When Pb₅Ge₆C (No. 6) is calculated with r2SCAN, the average distance from the Pb site to its first coordination shell is 3.080 Å.

When intermetallic La₃Ru₂Pb₃ (No. 12) is calculated with r2SCAN, the average distance from the Pb site to its first coordination shell is 3.347 Å.